| Compound | Space group | Functional | Heat of formation [eV/atom] |
|---|---|---|---|
| intermetallic V₃Fe₈Al | P3m1 | r²SCAN | -0.02 |